Computed values

PBEsol, harmonic predicts that Ti₂WGe₂ in P4/mbm, #127 (element: Ge) has a root-mean-square displacement of Ge along one axis at 298 K by PBEsol of 0.060 Å. PBEsol, harmonic predicts that SrIr₂Ge₂ in I4/mmm, #139 (element: Ge) has a root-mean-square displacement of Ge along one axis at 298 K by PBEsol of 0.071 Å. PBEsol, harmonic predicts that Hf2MoGe2 in P4/mbm (element: Ge) has a root-mean-square displacement of Ge along one axis at 298 K by PBEsol of 0.060 Å. PBEsol, harmonic gives OsBeGe in Fdd2, #43 (element: Ge) a root-mean-square displacement of Ge along one axis at 298 K by PBEsol of 0.059 Å.